1. gas-phase dissociation Ta(NtBu)⁺ → Ta⁺ + NtBu: ωB97M-V//ωB97X-D3(BJ) (remark: not checked against measurements; a ground state's spin is unsure; spin-contaminated; an atom's spin-orbit lowering may be too small) dissociation energy at 0 K 6.34 eV
2. the gas-phase dissociation MnH(CO)5⁻ → Mn(CO)5 + H⁻: ωB97M-V//ωB97X-D3(BJ) (remark: not checked against measurements) dissociation energy at 0 K 2.36 eV
3. gas-phase dissociation GeMe2(NMe2)⁻ → GeMe2⁻ + NMe2: ωB97M-V//ωB97X-D3(BJ) (remark: not checked against measurements) dissociation energy at 0 K 2.80 eV
4. gas-phase dissociation CH2NHMe⁺ → NHMe⁺ (rearranged) + CH2, parent molecule: methylaminomethyl radical: ωB97M-V//ωB97X-D3(BJ) (remark: not checked against measurements) dissociation energy at 0 K 4.41 eV
5. gas-phase dissociation Mo(CO)2(CNMe)⁻ → Mo(CO)2 + CNMe⁻ (as loosely held pieces), CNMe: methyl isocyanide: ωB97M-V//ωB97X-D3(BJ) (remark: not checked against measurements; a ground state's spin is unsure) dissociation energy at 0 K 3.31 eV
6. the gas-phase dissociation C2H⁻ → C2 + H⁻, parent molecule: ethynyl radical: ωB97M-V//ωB97X-D3(BJ) (remark: not checked against measurements) dissociation energy at 0 K 7.34 eV
7. gas-phase dissociation Zr(iPr)(OMe)3⁺ → Zr(OMe)3⁺ + iPr: ωB97M-V//ωB97X-D3(BJ) (remark: not checked against measurements) dissociation energy at 0 K 1.42 eV
8. gas-phase cleavage of the parent ion CH3⁺ into the fragment ion CH2⁺ and atomic H: ωB97M-V//ωB97X-D3(BJ) (remark: not checked against measurements) dissociation energy at 0 K 5.25 eV
9. the gas-phase dissociation GeMe(NMe2)⁺ → GeMe + NMe2⁺: ωB97M-V//ωB97X-D3(BJ) (remark: not checked against measurements; a ground state's spin is unsure; the ion is taken intact, though it has a lower isomer) dissociation energy at 0 K 4.20 eV
10. splitting of Zr(NCO)4⁺ in vacuum into neutral Zr(NCO)3 and the NCO cation: ωB97M-V//ωB97X-D3(BJ) (remark: not checked against measurements) dissociation energy at 0 K 6.11 eV
11. gas-phase dissociation CH2(SiH3)2⁺ → CH2SiH3⁺ (rearranged) + SiH3, parent molecule: 1,3-disilapropane: ωB97M-V//ωB97X-D3(BJ) (remark: not checked against measurements) dissociation energy at 0 K 0.70 eV
12. dissociation of gaseous InCl(NH2)⁻ into InCl and NH2⁻: ωB97M-V//ωB97X-D3(BJ) (remark: not checked against measurements) dissociation energy at 0 K 2.83 eV